First-principles data

We ran DFT-PBEsol on rhombohedral HfTa2MoC3 [R3m] and found that its incompressibility is 286 GPa.

We ran PET-OMat-S (machine-learned potential) on triclinic Ga2Al2Te5Se [P1] and found that its incompressibility is 20 GPa.

We ran DFT-PBEsol on tetragonal Au4Cu [I4/mmm] and found that its incompressibility is 174 GPa.

We ran DFT (r2SCAN) on tetragonal Li2ZnHfS4 [P-42m] and found that its incompressibility is 44 GPa.

We ran PET-OMat-S (machine-learned potential) on rhombohedral Ca4Ag3Bi [R-3m] and found that its incompressibility is 34 GPa.

We ran DFT (r2SCAN) on trigonal AlSiS3 [P-31m] and found that its incompressibility is 75 GPa.

We ran MACE-MPA-0 (machine-learned potential) on cubic Ti12ZnSn3 [Im-3m] and found that its incompressibility is 109 GPa.

We ran DFT-PBEsol on monoclinic Mg3HfTiMnN6 [C2] and found that its incompressibility is 206 GPa.

When tetragonal Nb4NiPt [P4mm] is calculated with DFT (r2SCAN), the incompressibility is 198 GPa.

We ran SevenNet-l3i5 (machine-learned potential) on orthorhombic U4SbPN4 [Cmmm] and found that its incompressibility is 104 GPa.

When hexagonal Hf2Al [P63/mmc] is calculated with DFT (r2SCAN), the incompressibility is 118 GPa.

We ran DFT-PBEsol on cubic Sr2MgSn [Fm-3m] and found that its incompressibility is 29 GPa.

When monoclinic Rb2ThPbS4 [P2/m] is calculated with MACE-MPA-0 (machine-learned potential), the incompressibility is 33 GPa.

When tetragonal CsRbCu2F6 [I422] is calculated with DFT-PBEsol, the incompressibility is 34 GPa.

When monoclinic NaRuBi2O6 [P21/c] is calculated with DFT-PBEsol (remark: not the ground state), the incompressibility is 71 GPa.

We ran DFT-PBEsol on orthorhombic BaSrMgAs2 [Cmc21] and found that its incompressibility is 40 GPa.

We ran PET-OMAD-S (machine-learned potential) on hexagonal MgCu2In [P63/mmc] and found that its incompressibility is 82 GPa.

When tetragonal RhCo3 [P4/mmm] is calculated with DFT-PBEsol, the incompressibility is 234 GPa.

We ran DFT-PBEsol on AgCd2GaS4 [I-42m] and found that its incompressibility is 66 GPa.

When tetragonal MoAlSb [I4mm] is calculated with SevenNet-0 (machine-learned potential), the incompressibility is 121 GPa.

We ran MACE-MPA-0 (machine-learned potential) on tetragonal Rb2NiBr5 [I4mm] and found that its incompressibility is 9 GPa.

When tetragonal Zr2TiAu [P4/mmm] is calculated with DFT-PBEsol, the incompressibility is 125 GPa.

When rhombohedral NiCuAl3 [R3m] is calculated with DFT-PBEsol, the incompressibility is 122 GPa.

We ran hybrid DFT (HSE06) on ScMo2Al4 [I4/mmm] and found that its incompressibility is 148 GPa.